- Si(111), with one H on each top Si atom, etch step (*Si)SiH2(OH) + H(g) → *Si• + SiH3(OH)(g) (H• breaking the last Si-Si back bond), 1.15 nm² cell: r²SCAN+rVV10 (remark: its k-points omit Γ, so the gap may be too wide) calculated band gap of the thin slab before the reaction step, including surface states 1.43 eV, calculated electronic band gap of the thin slab model at the end of the step, including surface states, with any evolved gas removed 1.11 eV